Simulation summary

When the (100) CaRhSi surface (#129) (4.1 Å thick film) is calculated with rev-vdW-DF2, the density of states within about 0.2 eV of the Fermi energy is 0.918 states/eV per atom. When Ca3Sb2P (P63) is calculated with r2SCAN, the density of states within about 0.4 eV of the Fermi energy is 0.096 states/eV per atom and the mixing enthalpy with respect to P6̄2m CaP and P6̄2m CaSb is 58.53 meV per atom. We ran r²SCAN+D3(BJ) on the (100) CaPdAgSi₂ surface (#119) (10.5 Å thick film) and found that its calculated band gap E_g is 0.00 eV. We ran PBEsol on KPbBi (#186) and found that its cell volume per atom is 38.8 Å³/atom. We ran HSE06 on a (001) film of Y3Ag8 (about 11 Å thick ({210} on the underlying cubic axes), with Au for the outermost Ag) and found that its calculated band gap E_g is 0.00 eV. We ran HSE06 on RbK₂TiCl₆ (#148) and found that its mass density is 2.215 g/cm3, its mean NN distance is 2.668 angstrom, its a is 7.839 angstrom, its lattice constant c is 17.93 angstrom, its mean K–neighbor distance (6 nearest neighbors) is 3.206 angstrom and its mean Rb–neighbor distance (6 nearest neighbors) is 3.258 angstrom. We ran PBEsol on the neutral nitrogen self-interstitial (Nᵢ) in YHf₅N₆ (#12) (pure-element reservoirs, 36-atom supercell) (remark: doubtful) and found that its ΔE_f is 2.60 eV. When the (110) CoNi₃Cu₂ surface (#99) (3.5 Å thick film) is calculated with r²SCAN+rVV10 (remark: doubtful: it includes the strain energy of another functional's geometry), the specific surface energy is 2.50 J/m². We ran r2SCAN on gallium substituting for aluminum (GaAl) in Ru₂IrCuAl₄ (#123) (1/16 substitution) and found that its a is 4.247 angstrom, its lattice constant c is 5.880 angstrom, its avg. dopant–NN distance (14 neighbors) is 2.760 angstrom and its ΔV_atom/V_atom is 0.116 %. We ran r2SCAN on the (101) Ag₂In surface (#141) (8.2 Å thick film) (remark: doubtful) and found that its density of states within about 0.2 eV of the Fermi energy is 0.367 states/eV per atom. We ran r²SCAN+rVV10 on the (110) Cs₂TlMnCl₆ surface (#225) (11.2 Å thick film) and found that its density of states within about 0.2 eV of the Fermi energy is 0.157 states/eV per atom, its near-E_F spin polarization is 100 % and its largest local spin magnetic moment μ_spin is 4.363 Bohr magnetons. When the (100) ordered GaP₀.₆As₀.₄ surface (#44) (3.9 Å thick film) is calculated with PBEsol, the conduction band minimum below the vacuum level is 3.75 eV. When a (0001) film of Y3Co2 (about 12 Å thick, with La for the outermost Y) is calculated with HSE06, the workfunction is 2.12 eV. We ran PBEsol on Re substituting for Ta in M-type GdTaO4 (C2/c) (25% Re) and found that its a is 6.959 angstrom, its cell length b is 11.01 angstrom, its lattice constant c is 5.052 angstrom and its ΔV_atom/V_atom is -0.369 %. When a neutral vacant copper site (VCu) (site 1 of 2) in PtCu₆Zn (#123) (pure-element reservoirs, 32-atom supercell) is calculated with BEEF-vdW (remark: doubtful: it includes the strain energy of another functional's geometry), the ΔE_f is 0.73 eV. We ran r2SCAN on a neutral vacant barium site (VBa) (12-fold site) in Ba₃SnO (#74) (30-atom simulation cell) and found that its mean outward displacement of first-shell atoms from the defect site is 0.214 angstrom and its largest atomic shift in the host crystal is 0.388 angstrom.